First-principles data

We ran rev-vdW-DF2 on the reaction Al(N(CH3)2)2(Cp)* → Al(N(CH3)2)2* + (Cp)* on Al-terminated Ni2Al3(10-11) (remark: this method puts whole depositions too far uphill; an adsorbate's ring lies on the surface, and has nearly left its metal) and found that its energy of reaction with all species adsorbed separately is -0.34 eV.
When the gas-phase dissociative electron attachment e⁻ + MgCp(OSiMe3) → Mg(OSiMe3)⁻ + Cp is calculated with B2GP-PLYP-D3(BJ)//ωB97X-D3(BJ) (remark: not checked against measurements), the thermodynamic threshold energy at 0 K is 2.24 eV.
We ran transition-state theory with Eckart tunneling on r²SCAN-D4//ωB97X-D3(BJ) on the gas-phase ligand-exchange reaction Nb(CH3O)5 + SiH3N(CH3)2 → Nb(N(CH3)2)(CH3O)4 + SiH3OCH3 (remark: not checked against measurements; overstated, as the saddle lies below the reactants) and found that its log10(k_∞/cm³ molecule⁻¹ s⁻¹) at 100 °C is -16.9, its log10(k_∞/cm³ molecule⁻¹ s⁻¹) at 200 °C is -16.8, its log10(k_∞/cm³ molecule⁻¹ s⁻¹) at 300 °C is -16.8 and its log10(k_∞/cm³ molecule⁻¹ s⁻¹) at 400 °C is -16.7.
We ran r²SCAN on substitutional Ni on the Y site (NiY) in cubic Y2O3 (at the Y site with 6 O neighbors (average distance 2.28 Å), spin moment 2 μB in the -1 charge state and 1 μB in the -2 charge state, with the -1 charge state in a metastable structure) (remark: such values missed their lab check) and found that its reorganization energy in charge state -1, from the optimized geometry of charge state -2 is 1.54 eV.
We ran r²SCAN on r²SCAN+rVV10 geometries on an N atom (in C16H41HfN4; bonded to H, 2 C and Hf) of reacted Hf(NEt2)4 (turned into C16H41HfN4 (with H from the slab, on O)) on non-crystalline Al2O3 carrying 7.2 OH per nm² of surface (at a coverage of 0.45/nm²) (remark: one small patch, and a learned potential made the glass; the surface is metastable, as it has a lower form; other products may be lower) and found that its ground-state partial charge on N from Bader analysis is -1.17 e, its Bader charge of N with the core hole (hole charge included) is -1.18 e and its change in adsorbate Bader electron population from the ground state to the core-hole state (overestimates electron transfer) is 0.06.
We ran r²SCAN on an unsupported (111) film with a thickness of 0.64 nm, made of TaC [Fm-3m, #225] (5-atomic-layer slab, Ta termination on both surfaces, 300 K, current ∥ [1-21]) (remark: not checked against measurements) and found that its ballistic electrical conductance per unit width with a rigid -0.2 eV shift of the Fermi level is 8.22 G₀/nm, its ballistic electrical conductance per unit width with a rigid -0.1 eV shift of the Fermi level is 7.16 G₀/nm, its ballistic electrical conductance per unit width with a rigid +0.1 eV shift of the Fermi level is 6.23 G₀/nm and its ballistic electrical conductance per unit width with a rigid +0.2 eV shift of the Fermi level is 5.94 G₀/nm.
We ran RPBE//rev-vdW-DF2 on the decomposition of surface-bound HCOOH to surface-bound HCOO and H on Mo(110) with 3.6 coadsorbed PF3 per nm² (simulation cell of 1.12 nm² in the surface plane) and found that its barrier height from the adsorbed reactant to the transition state is 0.60 eV, its E_a,rev (from separately adsorbed products) is 1.74 eV and its difference in gas-referenced transition-state energy between the covered and clean surfaces (covered − clean) is 0.00 eV.
When the reaction Te-O + H2O → Te-OH + H-O of one molecule with one Te-O bond in non-crystalline TeO2 (for cleavage of one 2.11 Å bond selected for a low transition-state energy, where the attacked Te has 4 O neighbors and the departing O has 2 Te neighbors, with an Te–O–Te angle of 125°) is calculated with transition-state theory on r²SCAN+rVV10 (remark: not checked against measurements; a learned potential made the glass; other bonds change too; no tunnelling or back reaction), the pre-exponential factor including the ZPE term at 900 °C (log10 of the value in s⁻¹) is 13.4.
We ran harmonic transition-state theory on optB88-vdW//rev-vdW-DF2 on the reaction W(C2H5)Br4* + H* → WBr4* + C2H6* on W(110) (remark: the same calculation in rev-vdW-DF2 missed its lab check on barriers; only an estimate, as no saddle converged; a reactant or product has no intact minimum) and found that its log10(k_rev/s⁻¹) at 300 °C, per site at unit coverages is -1.9.
When the Ni(CH2CHCH2)(CH2CHCH)–H bond-breaking step Ni(CH2CHCH2)2* → Ni(CH2CHCH2)(CH2CHCH)* + H* on Ni-terminated δ-Ni2Si(100) (b < a < c) with 4.8 I nm⁻² preadsorbed (simulation cell of 1.05 nm² in the surface plane) is calculated with r²SCAN+rVV10//rev-vdW-DF2 (remark: the same calculation in rev-vdW-DF2 missed its lab check on clean surfaces' barriers; close to its periodic image, so may depend on the cell's size), the barrier height from the adsorbed reactant to the transition state is 0.73 eV.
When an ordered monolayer of the carboxylic acid C7H6O2 (R-COOH → RCOO* + H*, R = phenyl, H* on a surface anion) on bare rutile GeO2(110) (2.8 molecules per nm², 1 per cell) is calculated with optB88-vdW on rev-vdW-DF2 geometries (remark: this kind of calculation missed its lab check; sensitive to the slab's thickness; such changes were mostly too negative), the work function shift relative to the uncoated surface, from the vacuum potential step in the absence of band bending is -3.05 eV.
When the reaction Si-O + H2 → Si-H + H-O of one molecule with one Si-O bond in amorphous SiOₓ with x = 1.5 (modelled as Si44O66) (at one 1.62 Å bond picked as typical, with the attacked Si bonded to 3 O and 1 Si, and the leaving O to 2 Si at an angle of 148° to the bond) is calculated with transition-state theory on r²SCAN+rVV10 (remark: not checked against measurements; the glass is a bond-switching model; may be several orders of magnitude too high; no tunnelling or back reaction), the log10 of the first-order rate constant in s⁻¹ at 25 °C for a molecule adjacent to the bond is -34.1 and the log₁₀ of the pseudo-first-order rate constant per bond in s⁻¹, in equilibrium with gas at 1 bar and 25 °C is -39.4.
When interstitial H near the interface of nitrided SiO2 on 4H-SiC(11-20) (2.3 Å into the amorphous SiO2 from interface 1, bonded to 1 N at charge +1, bonded to 1 Si at charge -1) is calculated with TASK (remark: one site in one model; a metastable level in HSE06; its depth differs with its charge; the same calculation in HSE06 missed its lab check), the thermodynamic transition level ε(0/-1) relative to the 4H-SiC valence band maximum is 1.01 eV.
When the gas-phase protolysis Ni(CH2CHCH2)Cp + (CH3)3CNH2 → Ni((CH3)3CNH)Cp + CH3CHCH2 is calculated with PBE0-D3(BJ)//ωB97X-D3(BJ) (remark: the same calculation in ωB97M-V missed its lab check on activation energies), the enthalpy of activation at 298 K (singlet pathway, from separated reactants) is 65.9 kJ/mol.
We ran LAK on r²SCAN geometries on GaSb (F-43m) with Si on 3.12% of the Ga sites (5.5×10²⁰ cm⁻³) (periodic array of neutral dopants, at the undoped r2SCAN+rVV10 lattice, no spin-orbit coupling) (remark: not checked against measurements) and found that its host-core-aligned shift of the valence band maximum (VBM) with doping is -0.052 eV, its unfolded weight at the valence band edge E_v is 99 %, its percentage contribution of silicon to the valence band maximum (VBM) is 0.4 %, its CBM energy of the doped crystal relative to the pristine CBM, after alignment at the host cores is -0.087 eV, its unfolded spectral weight of the conduction band minimum is 98 % and its proportion of the CBM wavefunction residing on Si is 4.4 %.
We ran rev-vdW-DF2 on the band of the symmetric C-H stretch of CH3 bonded to Ga (mixed with the symmetric C-H stretch of CH3 bonded to Si; 2 modes per cell) at the reacting site after the step Ga(CH3)3(g) → Ga(CH3)2* + CH3* (at two bonded surface atoms (bare Si and bare Si)) on Si(110) covered with hydrogen except at the reacting site (lateral cell size 1.3 nm²) (remark: not checked against measurements; the product may have lower forms) and found that its out-of-plane IR intensity per cell is 8.0 km/mol.
We ran GGA-PBEsol on GB diffusion of N in fcc Cu, Σ9 (221)[1-10] symmetric tilt boundary (remark: the same calculation in r2SCAN missed its lab check) and found that its Q = E_f + E_m along [1-10] (E_f = 0 if no defect must form) is 0.25 eV, its Q = E_f + E_m along [11-4] (E_f = 0 if no defect must form) is 1.12 eV, its change in diffusion activation energy from bulk to boundary (direction of lowest activation energy) is -0.83 eV and its activation energy of the triple product sδD_gb minus that of bulk diffusion (easiest direction) is -1.44 eV.
We ran r²SCAN+rVV10//rev-vdW-DF2 on the reaction Ni(iPr-amd)2* → Ni(iPr-amd)* + iPr-amd* on Ni/Si-terminated NiSi(111) precovered with 2.6 H per nm² (1.54 nm² cell, iPr-amd: N,N'-diisopropylacetamidinate) (remark: the same calculation in rev-vdW-DF2 missed its lab check on clean surfaces' barriers; the layer rearranges into a higher form than its reference, and a lower one may exist) and found that its barrier height from the adsorbed reactant to the transition state is 0.12 eV.
We ran PBE0-D3(BJ)//ωB97X-D3(BJ) on the pre-reaction complex of the gas-phase ligand exchange RhCl3 + SiH3N(CH3)2 → Rh(N(CH3)2)Cl2 + SiH3Cl (S = 0) (remark: not checked against measurements; a ground state's spin is unsure) and found that its H_rel (298 K, separated reactants as zero) is -180.1 kJ/mol.
We ran r²SCAN on layered hexagonal AlN co-doped with 8.33 cat% Mg and 8.33 cat% Si, held flat (film constrained in plane to the (0001) net of the wurtzite phase, equibiaxial strain -1%, alloy modeled by one Al40Mg4Si4N48 SQS) (remark: not checked against measurements) and found that its a-axis lattice constant is 3.082 Å and its c-axis lattice constant is 4.495 Å.
We ran r²SCAN-D4//ωB97X-D3(BJ) on the entrance-channel complex of the protolysis TaBr5(g) + HN(CH3)2(g) → Ta(N(CH3)2)Br4(g) + HBr(g) (S = 0) (remark: not checked against measurements) and found that its H_rel (298 K, separated reactants as zero) is -113.0 kJ/mol.
When the band of the Si-O stretch of O bonded to Hf and Si (mixed with the Si-O stretch of OH bonded to Si; the higher in wavenumber of 2 such; one mode per cell) at the reacting site after the step O-H* + (O)2Hf(C5H5)(NMe2)* → (O)3Hf(C5H5)* + HNMe2 (earlier: HfCp(NMe2)3 binds at O-H and loses NMe2 as HNMe2, then the grafted group loses NMe2 as HNMe2 to another O-H) on amorphous SiO2 surface carrying 4.1 × 10¹⁴ OH/cm² (lateral cell size 1.5 nm²) is calculated with GGA-PBEsol (remark: not checked against measurements; one small patch, and a learned potential made the glass; the product may have lower forms; rough, from few k-points), the integrated IR absorption intensity per cell, summed over both in-plane polarisations is 86 km/mol.
We ran LAK on r²SCAN geometries on a Zn atom (neighbours O at 1.95, 1.97, 2.06 and 2.12 Å; nearest metal Ga at 2.84 Å; 3.94 Å from the defect) at an O vacancy (charge +2; the missing O was bonded to 3 Ga; nearest metals Ga at 2.5 Å, Ga at 3.3 Å, Zn at 3.3 Å, Zn at 3.4 Å and Ga at 3.5 Å) in amorphous ternary oxide containing gallium and zinc in a mole ratio of 2 to 1 (remark: such values missed their lab check; a learned potential made the glass; includes a lasting rearrangement of the glass) and found that its ⁶⁷Zn quadrupole coupling C_Q (eQV_zz/h) is -20.7 MHz and its electric-field-gradient (EFG) asymmetry η is 0.86.
When Os diffusing by the vacancy mechanism in ZrN [Fm-3m, #225] (substituting for N, as a complex with a vacant N site) is calculated with optB86b-vdW on r²SCAN geometries (remark: not checked against measurements), the solute–vacancy binding energy (positive = attractive) is 0.03 eV.
When a Ga atom (bonded to 5 O; 3.73 Å from the defect) at an O vacancy holding one H (charge +1; as H on metal; the missing O was bonded to 2 Ga and 2 Zn; nearest metals Zn at 1.7 Å, Ga at 1.9 Å, Ga at 2.3 Å, Zn at 2.4 Å and Ga at 3.4 Å) in amorphous In-Ga-Zn oxide (In:Ga:Zn = 1:3:2) is calculated with LAK on r²SCAN geometries (remark: such values missed their lab check; a learned potential made the glass), the ⁷¹Ga QCC (C_Q) is -19.8 MHz.
When the reactant complex for gas-phase oxidative addition of N2H4 to MoI4 to give Mo(NH2)2I4 (triplet spin state) is calculated with ωB97X-D3(BJ), the N···N separation for the bond broken by the reaction is 1.45 Å, the Mayer bond order of the N-N bond cleaved in the reaction is 1.03, the internuclear distance R(Mo–N) for the shorter bond formed on going from reactants to products is 2.27 Å, the MBO of the shorter Mo–N bond formed by the reaction is 0.45, the Mo···N separation for the longer bond made in the reaction is 3.27 Å and the Mayer bond order (MBO) of the longer Mo–N bond made in the reaction is 0.03.
We ran harmonic transition-state theory on rev-vdW-DF2 on the decomposition of surface-bound CH3OH to surface-bound CH3O and H on Ru(0001) with 5.9 coadsorbed O atoms per nm² (simulation cell of 1.02 nm² in the surface plane) (remark: this method missed its lab check on clean surfaces' barriers) and found that its log10 of the rate constant of the forward reaction in s⁻¹ at 200 °C is 4.3, its log10 of the rate constant of the forward reaction in s⁻¹ at 300 °C is 5.8, its log10 of the rate constant of the forward reaction in s⁻¹ at 400 °C is 6.9 and its log10(k_rev/s⁻¹) at 300 °C, per site at unit coverages is 6.3.
We ran ωB97X-D3(BJ) on the transition state for the gas-phase ligand-exchange reaction SiH2ICH2CH3 + Zn(C2H5)2 → SiH2(CH2CH3)2 + Zn(C2H5)I (singlet-state reaction) and found that its breaking Si–I bond length is 2.64 Å, its MBO of the breaking Si–I bond is 0.73, its breaking Zn–C bond length is 2.09 Å, its MBO of the breaking Zn–C bond is 0.58, its interatomic distance R(Si-C) of the incipient bond is 2.37 Å and its forming-bond Si-C Mayer BO is 0.47.
We ran ωB97M-V/SMD//B3LYP-D4 on the aqueous cleavage of the Ti-N bond of Ti(NH2)3-NHTi(NH2)3 (a cluster model of a nitrogen-rich nitride of Ti) by water (hydrolysis pathway, in pure water, 3 extra water molecules treated explicitly) (remark: this method missed its lab check; the metal has fewer neighbors than in many solids, so may react far more easily than its film; the metal may hold too few waters; ωB97M-V's barriers on metals are below measured ones; forms with a further bridge, which can be much lower, were left out) and found that its gas-phase electronic component of the free-energy barrier at 25 °C is 98.2 kJ/mol, its continuum solvation correction ΔΔG_solv to the free-energy barrier at 25 °C is -66.7 kJ/mol, its vibrational zero-point term in the activation Gibbs energy at T = 25 °C is -2.1 kJ/mol, its finite-temperature enthalpy correction to the Gibbs free energy barrier (without ZPVE) at 25 °C is -1.3 kJ/mol and its entropy term (-TΔS) of the free energy barrier at 25 °C is 1.8 kJ/mol.
When a lone indium adatom on otherwise adsorbate-free β-Si3N4(0001) is calculated with transition-state theory on HSE06//r²SCAN+rVV10 (remark: the same calculation in r2SCAN+rVV10 missed its lab check on barriers; the adatom is metastable, as it's lower once it enters or rearranges the surface; the surface is metastable, as it has a lower form; the prefactor is assumed, and may be tenfold off), the hopping rate per path in the easiest direction at 25 °C is 12 s⁻¹, the hopping rate per path in the easiest direction at 100 °C is 3400 s⁻¹, the hopping rate per path in the easiest direction at 250 °C is 2.3e+06 s⁻¹ and the hopping rate per path in the easiest direction at 400 °C is 9.1e+07 s⁻¹.
We ran binary-encounter-Bethe (BEB) theory on G0W0 levels//ωB97X-D3(BJ) on gaseous H2 (name: hydrogen) (remark: not checked against measurements) and found that its E(σ_max) for electron-impact ionization is 70 eV.
When La on Zr's site next to Ta on Zr's site in monoclinic ZrO2 [P21/c] (charge +1, spin 1/2, about C1 symmetry, nucleus: La with 7 O at 2.24 to 2.46 Å, part of the defect, 4.42 Å from the atom with the most spin) is calculated with DD-PBE0 on HSE06 geometries (remark: a lower, rearranged state exists), the spin-up minus spin-down electron count in the atom's Voronoi cell is 0.018 electrons.